Sr3Zn2Ga4 (C2/m) by r²SCAN → V_zz(Zn) 7.26 ×10²¹ V/m², asymmetry parameter of the electric field gradient at Zn 0.03, magnitude of C_Q(Zn) 21.4 MHz, highest-frequency Zn NQR line 6.43 MHz
Rb2KMnF6 (I4/m) by r2SCAN+U → closest Mn–F contact distance 1.87 Å, closest K–F contact distance 2.54 Å, closest Rb–F contact distance 2.90 Å
VO2F (P1) by r²SCAN → volume 12.2 Å3/atom
C₂₆H₂₂Br₂N₂O₂ (P-1, no. 2) by r2SCAN+rVV10 → Bader volume averaged over C sites 10.0 Å^3, Bader volume averaged over H sites 5.6 Å^3, Bader volume averaged over O sites 14.9 Å^3, Bader volume averaged over N sites 10.8 Å^3, Bader volume averaged over Br sites 43.5 Å^3
HfZrNi₂Cu₂Al₂ (P-4m2, no. 115) by r²SCAN → elastic stiffness constant C11 242 GPa, elastic stiffness constant C12 100 GPa, elastic stiffness constant C13 130 GPa, elastic stiffness constant C33 211 GPa, elastic stiffness constant C44 70.2 GPa, elastic stiffness constant C66 41.1 GPa
La3InTe2 (Immm) by r2SCAN+rVV10 → interband part of Im ε(ω) at a photon energy of 3 eV 5.4, interband part of Im ε(ω) at a photon energy of 5 eV 7.3
WNiSi (Pnma, no. 62) by r²SCAN → formation energy per atom -0.35 eV/atom
LiSn(CO₃)(PO₄) (P2₁/m, no. 11) by r²SCAN → 3p-projected electron count per P site in the occupied bands 1.0, mean energy of the filled phosphorus 3p states measured from the valence band edge -5.51 eV, 2p-projected electron count per O site in the occupied bands 4.9, mean energy of the filled oxygen 2p states measured from the valence band edge -2.99 eV
Li3PdSc3O8 (R-3m) by r2SCAN + SOC → spin splitting ΔE_VB 0.00 meV, coefficient α of the SOC-induced valence-band spin splitting 0.00 eV Å, spin splitting Δ_CB 0.00 meV, conduction band spin splitting parameter α_c 0.00 eV Å
K3BAs2 (C2/c) by r2SCAN+rVV10 → m_e* 0.70 m_0
RaAs₃ (C2/m, no. 12) by r2SCAN+rVV10 → interband part of Im ε(ω) at a photon energy of 0.5 eV 0.66, interband part of Im ε(ω) at a photon energy of 0.75 eV 1.7, interband part of Im ε(ω) at a photon energy of 1 eV 3.1, interband part of Im ε(ω) at a photon energy of 1.25 eV 3.7, interband part of Im ε(ω) at a photon energy of 1.5 eV 4.5, interband part of Im ε(ω) at a photon energy of 2 eV 6.3
Mg₅In₃ (Cmmm, no. 65) by r²SCAN → plasma frequency ω_p 7.42 eV, Fermi-surface rms average of v_F 11.2 ×10⁵ m/s, ρλ 10.5 ×10⁻¹⁶ Ω m², lowest free-carrier plasma energy 7.18 eV, maximum plasma frequency 7.54 eV, best-axis ρλ 10.1 ×10⁻¹⁶ Ω m²